Calculated properties

With r2SCAN, we obtain for an O atom (bonded to 1 In and 2 Ga; 3.40 Å from the defect) at an O vacancy holding one H (charge -1; as H on metal; the missing O was bonded to 1 In, 1 Ga and 2 Zn; nearest metals Ga at 1.9 Å, Zn at 2.1 Å, In at 2.3 Å, Ga at 2.4 Å and Zn at 2.5 Å) in a-InGaZnO4 (cooling rate 270 K/ps) (remark: not checked against measurements; a learned potential made the glass; metals trap two of the electrons, and in HSE06 such forms are almost never as stable as charge +1; without the cell's charged background, about 0.2 eV higher per unit of positive charge; with the core hole its sign may differ) an O 1s XPS binding energy shift (initial-state approximation) referenced to the mean of all O sites in the defect-free film of -0.20 eV and a change in the atom's initial-state O 1s binding energy on introducing the defect of -0.13 eV.